DFT results

rhodium aluminide [Pm-3m], (110) face / optB88-vdW//rev-vdW-DF2 (remark: not checked against measurements) / surface energy γ: 1.8 J/m^2
unsupported 2-cation-layer Hf0.5Zr0.5O2 (111) slab cleaved from the monoclinic P21/c phase, clean surfaces, Hf and Zr occupying alternate lattice planes / HSE06 on r2SCAN+rVV10 geometries (remark: not checked against measurements) / surface energy γ (mean of both faces): 1.3 J/m^2 / energy difference E − Em (m: bulk monoclinic P21/c phase): 969.6 meV per cation / magnitude of the vacuum-level step across the film: 0.02 eV
unsupported 6-cation-layer HfO2 (100) slab cleaved from the monoclinic P21/c phase, surface substitution 3 O → 2 N, coverage 1 per 27 Å² on each side / LDA on r2SCAN+rVV10 geometries (remark: not checked against measurements) / surface energy γ (mean of both faces, relative to the crystal and free NH3 and H2O at 0 K): 4.9 J/m^2 / excess energy over the bulk monoclinic (P21/c) polymorph and free NH3 and H2O molecules at 0 K: 1390.3 meV per cation / oxygen-to-nitrogen exchange reaction energy of the bare film with NH3, evolving H2O, per 3 O replaced by 2 N (negative when favoured): 4.887 eV / magnitude of the vacuum-level step across the film: 0.10 eV
free-standing brookite TiO2(001) slab with 4 cation layers, orientation given in the axes of a 9.2 × 5.4 × 5.1 Å cell, both faces clean / r2SCAN on r2SCAN+rVV10 geometries (remark: not checked against measurements) / surface energy γ (mean of both faces): 1.2 J/m^2 / magnitude of the vacuum-level step across the film: 0.00 eV
nickel disilicide [Fm-3m], (311) face, outer planes as cut: Si/Ni/Si/Si at depths of 0.0/0.4/0.8/1.6 Å / RPBE//rev-vdW-DF2 (remark: not checked against measurements) / surface energy γ: 1.1 J/m^2
free-standing (11-20) film of 8 cation layers cut from hexagonal (P-3m1) La2O3, orientation given in the axes of a 3.9 × 3.9 × 6.1 Å cell, both faces clean / HSE06 on r2SCAN+rVV10 geometries (remark: not checked against measurements) / surface energy γ (mean of both faces): 1.0 J/m^2 / energy relative to the bulk hexagonal (P-3m1) phase: 336.2 meV per cation / magnitude of the vacuum-level step across the film: 0.01 eV
C2/m β-Ga2O3 as a free-standing (-201) film of 6 cation layers, orientation referred to a 12.2 Å × 3.0 Å × 5.8 Å cell, 2×1 periodic cell, after adsorption of 2 H2O per 45 Å² on each face / PBEsol on r2SCAN+rVV10 geometries (remark: the same calculation in r2SCAN+rVV10 missed its lab check) / surface energy γ (mean of both faces, relative to the crystal and free H2O at 0 K): 0.0 J/m^2 / reaction energy per H2O taken up by the bare film (negative if exothermic): -1.333 eV
free-standing (100) film of 3 cation layers cut from body-centred tetragonal (P42/mnm) ZnO, orientation given in the axes of a 5.5 × 5.5 × 3.3 Å cell, both faces clean / PBEsol on r2SCAN+rVV10 geometries (remark: not checked against measurements) / surface energy γ (mean of both faces): 0.7 J/m^2 / excess energy over wurtzite bulk (P63mc): 309.4 meV per cation / energy of the crystal that it was cut from relative to the bulk wurtzite (P63mc) phase: 61.9 meV per cation / magnitude of the vacuum-level step across the film: 0.00 eV
platinum silicide [Pnma], (102) face, outer planes as cut: Si/Pt/Si2/Pt at depths of 0.0/0.1/0.4/0.7 Å, axes: 5.7 × 3.6 × 6.0 Å / optB88-vdW//rev-vdW-DF2 (remark: not checked against measurements) / surface energy γ (at mid-range chemical potentials): 1.5 J/m^2
Ta [Im-3m], (3 2 -1) surface, unreconstructed, vicinal to (110) / r2SCAN+rVV10 on rescaled PBEsol geometries (remark: not checked against measurements; run without spin, though a magnetic state lies lower) / surface energy γ: 3.1 J/m^2
free-standing (101) slab of tetragonal (P42/nmc) ZrO2 with 3 cation layers, Miller indices refer to a 3.6 × 3.6 × 5.2 Å cell, 4 O per 45 Å² cell on each surface replaced by 2 F each / HSE06 on r2SCAN+rVV10 geometries (remark: not checked against measurements; it may have no barrier to the lower form; only metastable) / surface energy γ (mean of both faces, relative to the crystal and free HF and H2O at 0 K): -0.7 J/m^2 / excess energy over the bulk monoclinic (P21/c) polymorph and free HF and H2O molecules at 0 K: -217.8 meV per cation / ΔE per O → 2 F exchange vs. the bare slab (HF in, H2O out, negative if favorable): -1.284 eV / magnitude of the vacuum-level step across the film: 0.01 eV / ionisation energy change ΔIE from the bare film (bulk band-edge reference, two-face average): 2.91 eV
unsupported 8-cation-layer slab model of the (01-12) surface of α-Al2O3 (corundum, R-3c), Miller indices referred to a 4.8 × 4.8 × 13.0 Å cell, 1 HCl adsorbed per 24 Å² surface cell on each side / r2SCAN+rVV10 (remark: not checked against measurements) / surface energy γ (mean of both faces, relative to the crystal and free HCl at 0 K): 0.8 J/m^2 / total energy minus the energies of α-phase bulk (corundum, R-3c) and isolated HCl at 0 K: 159.5 meV per cation / reaction energy per HCl taken up by the bare film (negative if exothermic): -2.043 eV